{"compound": "Au2Ag2SnSb", "space_group": "I4mm", "method": "PBEsol", "elastic modulus C33 [GPa]": 123.9, "elastic modulus C44 [GPa]": 27.33, "Poisson's ratio (Voigt–Reuss–Hill average)": 0.389, "longitudinal acoustic velocity (polycrystalline average) [km/s]": 3.382, "polycrystalline shear wave velocity [km/s]": 1.441, "elastic Debye temperature θ_D [K]": 178.8}
{"compound": "Cs2CdCl2Br2", "space_group": "I4/mmm", "method": "PBE0", "elastic modulus C33 [GPa]": 26.35, "elastic modulus C44 [GPa]": 3.77, "Poisson's ratio (Voigt–Reuss–Hill average)": 0.308, "longitudinal acoustic velocity (polycrystalline average) [km/s]": 2.506, "polycrystalline shear wave velocity [km/s]": 1.320, "elastic Debye temperature θ_D [K]": 132.3}
{"compound": "Hf5W", "space_group": "P4/mmm", "method": "GAM", "elastic modulus C33 [GPa]": 136.7, "elastic modulus C44 [GPa]": 88.06, "Poisson's ratio (Voigt–Reuss–Hill average)": 0.304, "longitudinal acoustic velocity (polycrystalline average) [km/s]": 3.738, "polycrystalline shear wave velocity [km/s]": 1.984, "elastic Debye temperature θ_D [K]": 237.4}
{"compound": "LaNiRuSn2", "space_group": "I-4m2", "method": "HSE06", "elastic modulus C33 [GPa]": 151.3, "elastic modulus C44 [GPa]": 55.66, "Poisson's ratio (Voigt–Reuss–Hill average)": 0.296, "longitudinal acoustic velocity (polycrystalline average) [km/s]": 4.519, "polycrystalline shear wave velocity [km/s]": 2.433, "elastic Debye temperature θ_D [K]": 291.6}
{"compound": "Na5Al2", "space_group": "R-3m", "method": "PBEsol", "elastic modulus C33 [GPa]": 45.20, "elastic modulus C44 [GPa]": 3.82, "Poisson's ratio (Voigt–Reuss–Hill average)": 0.308, "longitudinal acoustic velocity (polycrystalline average) [km/s]": 4.227, "polycrystalline shear wave velocity [km/s]": 2.226, "elastic Debye temperature θ_D [K]": 248.8}
{"compound": "Na2HfWO6", "space_group": "R-3", "method": "HISS+SOC", "elastic modulus C33 [GPa]": 255.8, "elastic modulus C44 [GPa]": 34.48, "Poisson's ratio (Voigt–Reuss–Hill average)": 0.316, "longitudinal acoustic velocity (polycrystalline average) [km/s]": 5.692, "polycrystalline shear wave velocity [km/s]": 2.952, "elastic Debye temperature θ_D [K]": 431.5}
{"compound": "ScPt5Al2", "space_group": "I4/mmm", "method": "PBEsol", "elastic modulus C33 [GPa]": 292.4, "elastic modulus C44 [GPa]": 112.0, "Poisson's ratio (Voigt–Reuss–Hill average)": 0.312, "longitudinal acoustic velocity (polycrystalline average) [km/s]": 4.740, "polycrystalline shear wave velocity [km/s]": 2.478, "elastic Debye temperature θ_D [K]": 335.8}
{"compound": "Ba2CaRuS6", "space_group": "I4/m", "method": "PBEsol", "elastic modulus C33 [GPa]": 111.3, "elastic modulus C44 [GPa]": 13.76, "Poisson's ratio (Voigt–Reuss–Hill average)": 0.343, "longitudinal acoustic velocity (polycrystalline average) [km/s]": 4.692, "polycrystalline shear wave velocity [km/s]": 2.292, "elastic Debye temperature θ_D [K]": 269.4}
{"compound": "Zr2V3Al", "space_group": "R-3m", "method": "PBEsol", "elastic modulus C33 [GPa]": 233.2, "elastic modulus C44 [GPa]": 49.10, "ħω_p,ab [eV]": 3.968, "ρ_0λ averaged over transport directions [10⁻¹⁶ Ω m²]": 8.175, "ρλ perpendicular to the c-axis [10⁻¹⁶ Ω m²]": 7.916, "Poisson's ratio (Voigt–Reuss–Hill average)": 0.363}
{"compound": "PtCuAl2", "space_group": "P-6m2", "method": "PBEsol", "elastic modulus C33 [GPa]": 282.6, "elastic modulus C44 [GPa]": 62.22, "Drude ħω_p (rms average over x, y and z) [eV]": 6.313, "ħω_p,ab [eV]": 5.506, "intraband plasma frequency ω_p (E ∥ c) [eV]": 7.677, "ρ_0λ averaged over transport directions [10⁻¹⁶ Ω m²]": 11.09}
{"compound": "ZrTiRh", "space_group": "P4/nmm", "method": "PBEsol", "elastic modulus C33 [GPa]": 196.9, "elastic modulus C44 [GPa]": 80.72, "Poisson's ratio (Voigt–Reuss–Hill average)": 0.330, "longitudinal acoustic velocity (polycrystalline average) [km/s]": 5.485, "polycrystalline shear wave velocity [km/s]": 2.765, "elastic Debye temperature θ_D [K]": 360.4}
{"compound": "TiMoCAs", "space_group": "P63mc", "method": "PBEsol", "elastic modulus C33 [GPa]": 315.9, "elastic modulus C44 [GPa]": 169.8, "Poisson's ratio (Voigt–Reuss–Hill average)": 0.263, "longitudinal acoustic velocity (polycrystalline average) [km/s]": 7.045, "polycrystalline shear wave velocity [km/s]": 3.994, "elastic Debye temperature θ_D [K]": 564.0}
{"compound": "Sr2Rh3Zn", "space_group": "R-3m", "method": "PBEsol", "elastic modulus C33 [GPa]": 172.9, "elastic modulus C44 [GPa]": 32.22, "Drude ħω_p (rms average over x, y and z) [eV]": 3.022, "ħω_p,ab [eV]": 3.459, "intraband plasma frequency ω_p (E ∥ c) [eV]": 1.859, "ρ_0λ averaged over transport directions [10⁻¹⁶ Ω m²]": 20.68}
{"compound": "ordered YIn0.5Al0.5N2", "space_group": "P3m1", "method": "PBEsol", "elastic modulus C33 [GPa]": 155.9, "elastic modulus C44 [GPa]": 40.33, "Poisson's ratio (Voigt–Reuss–Hill average)": 0.365, "longitudinal acoustic velocity (polycrystalline average) [km/s]": 5.963, "polycrystalline shear wave velocity [km/s]": 2.749, "elastic Debye temperature θ_D [K]": 370.9}
{"compound": "HfTi4NbN6", "space_group": "P4/mmm", "method": "PBEsol", "elastic modulus C33 [GPa]": 642.1, "elastic modulus C44 [GPa]": 144.8, "Poisson's ratio (Voigt–Reuss–Hill average)": 0.239, "longitudinal acoustic velocity (polycrystalline average) [km/s]": 8.450, "polycrystalline shear wave velocity [km/s]": 4.950, "elastic Debye temperature θ_D [K]": 760.1}
{"compound": "Ti4Al3", "space_group": "I4/mmm", "method": "PBEsol", "elastic modulus C33 [GPa]": 144.0, "elastic modulus C44 [GPa]": 46.38, "Poisson's ratio (Voigt–Reuss–Hill average)": 0.339, "longitudinal acoustic velocity (polycrystalline average) [km/s]": 6.459, "polycrystalline shear wave velocity [km/s]": 3.189, "elastic Debye temperature θ_D [K]": 421.6}
{"compound": "ordered PbGe0.5Sn0.5", "space_group": "P3m1", "method": "HSE06", "elastic modulus C33 [GPa]": 71.17, "elastic modulus C44 [GPa]": 16.89, "Poisson's ratio (Voigt–Reuss–Hill average)": 0.292, "longitudinal acoustic velocity (polycrystalline average) [km/s]": 2.944, "polycrystalline shear wave velocity [km/s]": 1.596, "elastic Debye temperature θ_D [K]": 162.1}
{"compound": "AuBO2", "space_group": "I-42d", "method": "PBEsol", "elastic modulus C33 [GPa]": 299.5, "elastic modulus C44 [GPa]": 53.18, "Poisson's ratio (Voigt–Reuss–Hill average)": 0.406, "longitudinal acoustic velocity (polycrystalline average) [km/s]": 5.172, "polycrystalline shear wave velocity [km/s]": 2.062, "elastic Debye temperature θ_D [K]": 329.7}
{"compound": "Sc2TiAlC", "space_group": "P4/mmm", "method": "PBEsol", "elastic modulus C33 [GPa]": 292.1, "elastic modulus C44 [GPa]": 93.96, "Drude ħω_p (rms average over x, y and z) [eV]": 2.946, "ħω_p,ab [eV]": 2.881, "intraband plasma frequency ω_p (E ∥ c) [eV]": 3.070, "ρ_0λ averaged over transport directions [10⁻¹⁶ Ω m²]": 19.54}
{"compound": "ordered AlP0.6Sb0.4", "space_group": "R3m", "method": "PBEsol", "elastic modulus C33 [GPa]": 138.5, "elastic modulus C44 [GPa]": 31.61, "Poisson's ratio (Voigt–Reuss–Hill average)": 0.274, "empirically predicted hardness H_V [GPa]": 5.566, "longitudinal acoustic velocity (polycrystalline average) [km/s]": 5.991, "polycrystalline shear wave velocity [km/s]": 3.344}
{"compound": "Rb2ZrCl4Br2", "space_group": "I4/m", "method": "PBEsol", "elastic modulus C33 [GPa]": 14.54, "elastic modulus C44 [GPa]": 4.62, "Poisson's ratio (Voigt–Reuss–Hill average)": 0.292, "longitudinal acoustic velocity (polycrystalline average) [km/s]": 2.163, "polycrystalline shear wave velocity [km/s]": 1.172, "elastic Debye temperature θ_D [K]": 124.2}
{"compound": "BeAg2I4", "space_group": "I-42m", "method": "PBEsol", "elastic modulus C33 [GPa]": 27.20, "elastic modulus C44 [GPa]": 11.22, "Poisson's ratio (Voigt–Reuss–Hill average)": 0.326, "longitudinal acoustic velocity (polycrystalline average) [km/s]": 2.289, "polycrystalline shear wave velocity [km/s]": 1.163, "elastic Debye temperature θ_D [K]": 120.5}
{"compound": "Zr3PdAl3Si2", "space_group": "P-62m", "method": "PBEsol", "elastic modulus C33 [GPa]": 209.6, "elastic modulus C44 [GPa]": 97.36, "Poisson's ratio (Voigt–Reuss–Hill average)": 0.310, "longitudinal acoustic velocity (polycrystalline average) [km/s]": 6.260, "polycrystalline shear wave velocity [km/s]": 3.285, "elastic Debye temperature θ_D [K]": 428.1}
{"compound": "LaRhGe", "space_group": "I41md", "method": "PBEsol", "elastic modulus C33 [GPa]": 163.0, "elastic modulus C44 [GPa]": 11.55, "Drude ħω_p (rms average over x, y and z) [eV]": 2.296, "ħω_p,ab [eV]": 2.235, "intraband plasma frequency ω_p (E ∥ c) [eV]": 2.414, "ρ_0λ averaged over transport directions [10⁻¹⁶ Ω m²]": 26.78}